Ti5InGa2 (I4/mcm)
functional: r2SCAN
⟨V_Bader⟩(Ti): 13.5 Å^3
⟨V_Bader⟩(In): 28.0 Å^3
⟨V_Bader⟩(Ga): 22.1 Å^3

Zn3(BO3)(PO4) (Cm)
functional: r2SCAN
bulk modulus: 104 GPa

ordered Hf₀.₅Zr₀.₅Al₃ (I4mm, No. 107)
functional: r2SCAN
remark: metallic, and in good metals electrons carry most of the heat
K/μ: 1.23
longitudinal sound velocity: 6.67 km/s
S-wave velocity V_S: 4.17 km/s
average speed of sound: 4.59 km/s
Debye temperature (Θ_D): 531 K
κ_ph,min: 1.3 W m⁻¹ K⁻¹

Li₃Ni₂SbO₆ (C2/m, No. 12)
functional: r²SCAN+U
⟨V_Bader⟩(Li): 3.0 Å^3
⟨V_Bader⟩(Ni): 8.7 Å^3
⟨V_Bader⟩(Sb): 8.7 Å^3
⟨V_Bader⟩(O): 12.9 Å^3

U2Ga3Al (P63/mmc)
functional: r2SCAN
ε_1 at 633 nm: 7.4
dielectric loss factor ε″ at 633 nm wavelength: 30

RbTaOBr₄ (C2, No. 5)
functional: HSE06
calculated minimum direct band gap: 3.34 eV
calculated E_gap with SO coupling: 3.09 eV
calculated lowest direct bandgap including spin-orbit interaction: 3.13 eV

2H-CrSe₂
functional: r²SCAN+rVV10
in-plane (ab) electron effective mass: 0.99 m_e
electron mass parallel to the c-axis: 3.4 m_e

TlNpSbO6 (Imma)
functional: r²SCAN+U
⟨V_Bader⟩(Tl): 35.1 Å^3
⟨V_Bader⟩(Np): 14.0 Å^3
⟨V_Bader⟩(Sb): 8.9 Å^3
⟨V_Bader⟩(O): 15.5 Å^3